DFT results

We ran DFT-LDA on the (100) surface of CsVS2 (C2/c) (10.2 Å thick) and found that its work function φ is 3.51 eV. When VSiGe (P3212) is calculated with DFT (PBEsol), the formation energy is -0.40 eV atom⁻¹. When Rh2AsSb (P21/c) is calculated with PET-OMat-S (machine-learned potential), the atomic volume is 17.5 A^3/atom. We ran DFT (PBEsol) on Cu2SiTe3 (Cm) and found that its incompressibility is 62 GPa. When the (010) surface of RaS2 (C2/c) (9.6 Å thick) is calculated with HSE12s (remark: doubtful: it includes the strain energy of another functional's geometry), the surface energy per unit area is 0.55 J/m². We ran BEEF-vdW on TiPt4S3Se7 (P3m1) and found that its density of states N(E) averaged over approximately E_F ± 0.4 eV is 0.244 states/eV per atom. When a neutral v(As) center (next to 1 Al and 3 In) in In2AlAs3 (P21) (supercell of 48 atoms) is calculated with hybrid DFT (HSE06), the calculated widest gap in the density of states around E_F is 1.053 eV and the calculated electronic gap between occupied and empty levels is 0.000 eV. We ran HISS on the (101) surface of YCu4Zn2 (I4/mmm) (11.6 Å film) (remark: doubtful: it includes the strain energy of another functional's geometry) and found that its surface energy per unit area is 1.48 J/m². We ran hybrid DFT (HSE06) on the (010) surface of Hg3Zn2SeTe4 (Imm2) (4.4 Å thick) and found that its calculated minimum direct band gap is 2.021 eV. When the (10-10) surface of Pd2AgZn6 (P-62m) (12.8 Å thick) is calculated with hybrid DFT (HSE06), the density of states N(E) averaged over approximately E_F ± 0.2 eV is 0.271 states/eV per atom. We ran N12 on a N(C) center (next to 6 W) in NbW2C3 (P-6m2) (substituted fraction x = 1/12) and found that its density of states N(E) averaged over approximately E_F ± 0.4 eV is 0.306 states/eV per atom. We ran rev-vdW-DF2 on a Sc(Sr) center in SrO2 (Cmcm) (substituted fraction x = 1/16) (remark: doubtful: it includes the strain energy of another functional's geometry) and found that its substitution energy is -1.37 eV. We ran rev-vdW-DF2 on Lu2In4C3At6 (C2/m) and found that its atomic volume is 26.6 A^3/atom. We ran SevenNet-l3i5 (machine-learned potential) on SrYAgSe3 (P21/m) (remark: without LO-TO splitting) and found that its highest optical phonon frequency at Γ is 189 cm-1. When a neutral v(Ni) center in HfTiMoNi (P4mm) (32-atom cell, μ_i = μ_i(pure element)) is calculated with DFT (PBEsol), the energy of formation is 1.97 eV. We ran vdW-DF-C09 on a neutral v(Al) center (next to 10 Al and 2 Ti) in TiAl6 (C2/m) (56-atom simulation cell, Ti-rich chemical potentials) (remark: doubtful: it includes the strain energy of another functional's geometry) and found that its energy of formation is 1.28 eV. We ran r2SCAN+D3(BJ) on a neutral v(Zr) center in Zr2Pt3Se10 (P-3m1) (supercell of 45 atoms) and found that its density of states N(E) averaged over approximately E_F ± 0.4 eV is 0.297 states/eV per atom. When Ru2Co3Ni (P3m1) is calculated with hybrid DFT (HSE06) (remark: doubtful: the cells may be in different spin or electronic states, so their differences needn't come from the stated change), the density of states N(E) averaged over approximately E_F ± 0.2 eV is 0.427 states/eV per atom and the spin polarisation in the vicinity of the Fermi level is -14.49 %. We ran DFT (PBEsol) on an Ag(Ni) center (site 3 of 4) in Co4Ni2Cu (P3m1) (8.33% Ag doping) and found that its length of lattice vector a is 2.472 angstrom, its lattice constant c is 28.23 angstrom, its mean distance between the dopant and its 12 nearest neighbours is 2.520 angstrom and its relative change in mean atomic volume is 1.550 %. We ran PET-OMAD-S (machine-learned potential) on the (110) surface of Ti2VIr3 (P4/mmm) (8.0 Å thick) and found that its surface energy per unit area is 2.60 J/m². When the (100) surface of Pb4SnSe2Te3 (I4mm) (8.9 Å film) is calculated with WC, the electron affinity is 3.83 eV. We ran MACE-MPA-0 (machine-learned potential) on a neutral v(Y) center (next to 2 Ca and 10 Y) in CaY8 (I4/mmm) (27-atom simulation cell, Y-rich chemical potentials) and found that its energy of formation is 1.41 eV. When the (100) surface of Y2ZrCo2 (Immm) (7.5 Å thick) is calculated with DFT (r2SCAN), the calculated band gap E_g is 0.00 eV. When SrAg2S2 (Fddd) is calculated with DFT (PBEsol), the calculated widest gap in the density of states around E_F is 1.886 eV and the calculated electronic gap between occupied and empty levels is 1.886 eV. When S substituting for Si (11-fold site) in Fe3Al2Si3 (P-1) (1 in 12) is calculated with r2SCAN+rVV10, the substitution energy is 1.38 eV. When the (11-20) surface of SnGe4Se2Te3 (R3m) (6.2 Å thick) is calculated with DFT (r2SCAN) (remark: doubtful: the cell's symmetry or starting geometry may have kept it from a lower structure), the surface energy per unit area is 0.32 J/m². When Nb2IrPdSi2 (Pmc21) is calculated with DFT (PBEsol), the density of states N(E) averaged over approximately E_F ± 0.4 eV is 0.498 states/eV per atom, the Hill shear modulus is 115.6 GPa, the VRH Young's modulus is 298.4 GPa, the Hill-averaged Poisson ratio is 0.291, the v_L (polycrystal) is 6.208 km/s and the polycrystalline shear wave velocity is 3.369 km/s. We ran AM05 on Zn substituting for Ni in Heusler LiNi2Ge (Fm-3m) (1 in 16) (remark: doubtful: it includes the strain energy of another functional's geometry) and found that its substitution energy is 0.61 eV. When PtGe2 (Pnnm) is calculated with DFT (r2SCAN), the density of states N(E) averaged over approximately E_F ± 0.4 eV is 0.369 states/eV per atom. We ran DFT (r2SCAN) on the (010) surface of Y6GaTe5 (C2/m) (19.2 Å thick) and found that its surface energy per unit area is 0.69 J/m². We ran SOGGA on the (100) surface of Y4BiTe3 (I4/mmm) (15.3 Å film) (remark: doubtful: it includes the strain energy of another functional's geometry) and found that its surface energy per unit area is 0.52 J/m². We ran PET-MAD-S 1.6 (machine-learned potential) on In2Ga3AsSb4 (R3m) and found that its lowest optical phonon frequency at Γ (imaginary shown as negative) is 30.97 cm-1.